First-principles data

Q: What does r²SCAN+U give for CaCoSi₂O₆ pyroxene?
A: The rms atomic displacement of calcium per Cartesian direction at 298 K is 0.086 Å, the rms atomic displacement of cobalt per Cartesian direction at 298 K is 0.070 Å, the rms atomic displacement of silicon per Cartesian direction at 298 K is 0.062 Å and the rms atomic displacement of oxygen per Cartesian direction at 298 K is 0.080 Å.

Task: estimate the r2SCAN result for pyrochlore indium germanate.
Answer: rms atomic displacement of indium per Cartesian direction at 298 K 0.083 Å, rms atomic displacement of germanium per Cartesian direction at 298 K 0.054 Å and rms atomic displacement of oxygen per Cartesian direction at 298 K 0.075 Å

Q: What does r2SCAN give for Ba₂Sr₂Y₂Cu₆O₁₃ (No. 42)?
A: The rms atomic displacement of barium per Cartesian direction at 298 K is 0.085 Å, the rms atomic displacement of strontium per Cartesian direction at 298 K is 0.097 Å, the rms atomic displacement of yttrium per Cartesian direction at 298 K is 0.071 Å, the rms atomic displacement of copper per Cartesian direction at 298 K is 0.079 Å and the rms atomic displacement of oxygen per Cartesian direction at 298 K is 0.099 Å.

Task: estimate the r2SCAN result for K₅ThF₉ (No. 36).
Answer: rms atomic displacement of potassium per Cartesian direction at 298 K 0.144 Å, rms atomic displacement of thorium per Cartesian direction at 298 K 0.098 Å and rms atomic displacement of fluorine per Cartesian direction at 298 K 0.163 Å

Q: What does r²SCAN+rVV10 give for chalcopyrite silver indium diselenide?
A: The rms atomic displacement of silver per Cartesian direction at 298 K is 0.214 Å, the rms atomic displacement of indium per Cartesian direction at 298 K is 0.138 Å and the rms atomic displacement of selenium per Cartesian direction at 298 K is 0.149 Å.

Task: estimate the r2SCAN result for Ba₂Nb₅O₉ (No. 123).
Answer: rms atomic displacement of barium per Cartesian direction at 298 K 0.078 Å, rms atomic displacement of niobium per Cartesian direction at 298 K 0.052 Å and rms atomic displacement of oxygen per Cartesian direction at 298 K 0.073 Å

Task: estimate the r2SCAN result for PdRhO₂ delafossite.
Answer: rms atomic displacement of palladium per Cartesian direction at 298 K 0.077 Å, rms atomic displacement of rhodium per Cartesian direction at 298 K 0.054 Å and rms atomic displacement of oxygen per Cartesian direction at 298 K 0.067 Å

Q: What does r2SCAN give for Ba₂CaB₆O₁₂ (No. 148)?
A: The rms atomic displacement of barium per Cartesian direction at 298 K is 0.098 Å, the rms atomic displacement of calcium per Cartesian direction at 298 K is 0.093 Å, the rms atomic displacement of boron per Cartesian direction at 298 K is 0.097 Å and the rms atomic displacement of oxygen per Cartesian direction at 298 K is 0.114 Å.

Q: What does r2SCAN give for Ca₃BN₃ (No. 123)?
A: The rms atomic displacement of calcium per Cartesian direction at 298 K is 0.082 Å, the rms atomic displacement of boron per Cartesian direction at 298 K is 0.085 Å and the rms atomic displacement of nitrogen per Cartesian direction at 298 K is 0.092 Å.

Q: What does r2SCAN give for MoTe₂O₇ (No. 14)?
A: The rms atomic displacement of molybdenum per Cartesian direction at 298 K is 0.097 Å, the rms atomic displacement of tellurium per Cartesian direction at 298 K is 0.093 Å and the rms atomic displacement of oxygen per Cartesian direction at 298 K is 0.118 Å.

Task: estimate the r2SCAN result for BaAg2S2 (P-3m1).
Answer: rms atomic displacement of silver per Cartesian direction at 298 K 0.157 Å, rms atomic displacement of barium per Cartesian direction at 298 K 0.103 Å and rms atomic displacement of sulfur per Cartesian direction at 298 K 0.105 Å

Task: estimate the r2SCAN result for K₂Pu₂O₇ (No. 15).
Answer: rms atomic displacement of potassium per Cartesian direction at 298 K 0.140 Å, rms atomic displacement of plutonium per Cartesian direction at 298 K 0.073 Å and rms atomic displacement of oxygen per Cartesian direction at 298 K 0.118 Å

Q: What does r2SCAN give for strontium hydroxide bromide (No. 12)?
A: The rms atomic displacement of strontium per Cartesian direction at 298 K is 0.128 Å, the rms atomic displacement of oxygen per Cartesian direction at 298 K is 0.132 Å, the rms atomic displacement of hydrogen per Cartesian direction at 298 K is 0.217 Å and the rms atomic displacement of bromine per Cartesian direction at 298 K is 0.142 Å.

Q: What does r²SCAN+U give for NaTiF4 (Pbcn)?
A: The rms atomic displacement of sodium per Cartesian direction at 298 K is 0.133 Å, the rms atomic displacement of titanium per Cartesian direction at 298 K is 0.087 Å and the rms atomic displacement of fluorine per Cartesian direction at 298 K is 0.124 Å.

Q: What does r²SCAN+U give for K₂CrCl₅·H₂O (No. 62)?
A: The rms atomic displacement of potassium per Cartesian direction at 298 K is 0.186 Å, the rms atomic displacement of chromium per Cartesian direction at 298 K is 0.126 Å, the rms atomic displacement of oxygen per Cartesian direction at 298 K is 0.157 Å, the rms atomic displacement of hydrogen per Cartesian direction at 298 K is 0.204 Å and the rms atomic displacement of chlorine per Cartesian direction at 298 K is 0.167 Å.

Task: estimate the r²SCAN+U result for TiSnNbO₆ (No. 163).
Answer: rms atomic displacement of titanium per Cartesian direction at 298 K 0.068 Å, rms atomic displacement of tin per Cartesian direction at 298 K 0.061 Å, rms atomic displacement of niobium per Cartesian direction at 298 K 0.064 Å and rms atomic displacement of oxygen per Cartesian direction at 298 K 0.074 Å

Task: estimate the r²SCAN+rVV10 result for samarium oxybromide (No. 129).
Answer: rms atomic displacement of samarium per Cartesian direction at 298 K 0.085 Å, rms atomic displacement of oxygen per Cartesian direction at 298 K 0.090 Å and rms atomic displacement of bromine per Cartesian direction at 298 K 0.111 Å

Q: What does r²SCAN+rVV10 give for epsilon-InSe (P-6m2)?
A: The rms atomic displacement of indium per Cartesian direction at 298 K is 0.125 Å and the rms atomic displacement of selenium per Cartesian direction at 298 K is 0.119 Å.

Q: What does r2SCAN give for La₂ZnPtO₆ (No. 148)?
A: The rms atomic displacement of lanthanum per Cartesian direction at 298 K is 0.082 Å, the rms atomic displacement of zinc per Cartesian direction at 298 K is 0.074 Å, the rms atomic displacement of platinum per Cartesian direction at 298 K is 0.056 Å and the rms atomic displacement of oxygen per Cartesian direction at 298 K is 0.107 Å.

Q: What does r2SCAN give for La2OSe2 (P21/c)?
A: The rms atomic displacement of lanthanum per Cartesian direction at 298 K is 0.085 Å, the rms atomic displacement of oxygen per Cartesian direction at 298 K is 0.094 Å and the rms atomic displacement of selenium per Cartesian direction at 298 K is 0.097 Å.

Q: What does r²SCAN+U+rVV10 give for Cs₂MoBrCl₅ (No. 107)?
A: The rms atomic displacement of cesium per Cartesian direction at 298 K is 0.159 Å, the rms atomic displacement of molybdenum per Cartesian direction at 298 K is 0.131 Å, the rms atomic displacement of bromine per Cartesian direction at 298 K is 0.144 Å and the rms atomic displacement of chlorine per Cartesian direction at 298 K is 0.160 Å.

Q: What does r²SCAN+U give for LiNi₂P₃O₁₀ (No. 11)?
A: The rms atomic displacement of lithium per Cartesian direction at 298 K is 0.156 Å, the rms atomic displacement of nickel per Cartesian direction at 298 K is 0.071 Å, the rms atomic displacement of phosphorus per Cartesian direction at 298 K is 0.064 Å and the rms atomic displacement of oxygen per Cartesian direction at 298 K is 0.086 Å.

Q: What does r2SCAN give for PdAl₂ (No. 225)?
A: The rms atomic displacement of palladium per Cartesian direction at 298 K is 0.084 Å and the rms atomic displacement of aluminum per Cartesian direction at 298 K is 0.090 Å.

Q: What does r2SCAN give for Sr₂TmTaO₆ (No. 14)?
A: The rms atomic displacement of strontium per Cartesian direction at 298 K is 0.086 Å, the rms atomic displacement of thulium per Cartesian direction at 298 K is 0.060 Å, the rms atomic displacement of tantalum per Cartesian direction at 298 K is 0.055 Å and the rms atomic displacement of oxygen per Cartesian direction at 298 K is 0.089 Å.

Q: What does r²SCAN+U give for Ag₆CoF₁₂ (No. 2)?
A: The rms atomic displacement of silver per Cartesian direction at 298 K is 0.130 Å, the rms atomic displacement of cobalt per Cartesian direction at 298 K is 0.101 Å and the rms atomic displacement of fluorine per Cartesian direction at 298 K is 0.163 Å.

Task: estimate the r²SCAN+rVV10 result for AuAl₅Te₈ (No. 111).
Answer: rms atomic displacement of gold per Cartesian direction at 298 K 0.187 Å, rms atomic displacement of aluminum per Cartesian direction at 298 K 0.114 Å and rms atomic displacement of tellurium per Cartesian direction at 298 K 0.115 Å

Q: What does r2SCAN give for ZrAu₃ (No. 59)?
A: The rms atomic displacement of zirconium per Cartesian direction at 298 K is 0.079 Å and the rms atomic displacement of gold per Cartesian direction at 298 K is 0.087 Å.

Task: estimate the r2SCAN result for tricadmium silicate (No. 129).
Answer: rms atomic displacement of cadmium per Cartesian direction at 298 K 0.095 Å, rms atomic displacement of silicon per Cartesian direction at 298 K 0.068 Å and rms atomic displacement of oxygen per Cartesian direction at 298 K 0.092 Å

Q: What does r2SCAN give for barium azide (No. 11)?
A: The rms atomic displacement of barium per Cartesian direction at 298 K is 0.114 Å and the rms atomic displacement of nitrogen per Cartesian direction at 298 K is 0.145 Å.

Q: What does r²SCAN+rVV10 give for Ba₂LuInSe₅ (No. 36)?
A: The rms atomic displacement of barium per Cartesian direction at 298 K is 0.107 Å, the rms atomic displacement of lutetium per Cartesian direction at 298 K is 0.098 Å, the rms atomic displacement of indium per Cartesian direction at 298 K is 0.114 Å and the rms atomic displacement of selenium per Cartesian direction at 298 K is 0.105 Å.

Task: estimate the r2SCAN result for Rb3Li2GaMo4O16 (I-42d).
Answer: rms atomic displacement of rubidium per Cartesian direction at 298 K 0.175 Å, rms atomic displacement of lithium per Cartesian direction at 298 K 0.149 Å, rms atomic displacement of gallium per Cartesian direction at 298 K 0.133 Å, rms atomic displacement of molybdenum per Cartesian direction at 298 K 0.137 Å and rms atomic displacement of oxygen per Cartesian direction at 298 K 0.168 Å

Q: What does r2SCAN give for Sc₄BiS₂ (No. 63)?
A: The rms atomic displacement of scandium per Cartesian direction at 298 K is 0.095 Å, the rms atomic displacement of bismuth per Cartesian direction at 298 K is 0.086 Å and the rms atomic displacement of sulfur per Cartesian direction at 298 K is 0.079 Å.